DFT results

According to DFT-r2SCAN, Hf-site Sn paired with Hf-site Sr in m-HfO2 (charge state -2) (remark: such values missed their lab check) has an initial-state shift in O 1s core-electron binding energy (ΔCEBE) from its perfect-crystal value, for a single atom 4.3 Å from the defect center of -0.83 eV.
At the r2SCAN+rVV10 level, the band of the Hf-O stretch of OH bonded to Hf (one mode per cell) at the reacting site after the step (O)2HfCl2* + H2O → (O)2HfCl(OH)* + HCl (earlier: HfCl4 binds at O-H and loses Cl as HCl, then the grafted group loses Cl as HCl to another O-H) on amorphous SiO2 with 4.1 OH/nm² (simulation cell of 1.5 nm²) (remark: one small patch, and a learned potential made the glass; the product may have lower forms) shows a d_avg of the bonds involved in the stretching mode of 1.901 angstrom and a Cartesian IFC between the bonded atoms in the bond direction of 27.5 eV/Å².
According to DD-r2SCAN, Ti on Si's site next to a vacancy of N in beta-Si3N4 (P63/m) (on the N site with 3 Si neighbours at a mean 1.74 Å, net spin 0 μB at charge -1 and 1 μB at charge -2, in a metastable form at charge -1) (remark: such values missed their lab check) has a free-to-bound emission linewidth at 0 K (electron capture in charge state -1) of 0.54 eV and a PL FWHM (0 K, hole capture, initial charge -2) of 0.55 eV.
At the r2SCAN on HSE06 geometries level, N-site S paired with Al-site Ti in 2H-AlN (charge +1, spin 1/2, about Cs symmetry, nucleus: Al with 4 N at 1.85 to 1.94 Å, 2.72 Å from the atom with the most spin) (remark: the sign means little, as η is near 1) shows a ²⁷Al C_Q of -6.36 MHz.
At the DFT-HSE06 level, Si-site Pd in 4H-SiC (4H polytype, charge 0, spin 1, on the hexagonal site of Si, about Cs symmetry, nucleus: C with 4 Si at 1.88 to 1.89 Å, 4.76 Å from the atom with the most spin, mean of 3 alike) (remark: the ground state is unsure) shows a carbon-13 contact hyperfine coupling of 7.35 MHz, an anisotropic ¹³C HFC A_aniso (A∥ = A_iso + 2A_aniso) of 1.43 MHz, a N↑ − N↓ in the atom's Voronoi cell of 0.026 electrons, a s-projected spin magnetization within the atom's PAW sphere of 0.002 electrons and a p-orbital spin population in the atom's PAW sphere of 0.014 electrons.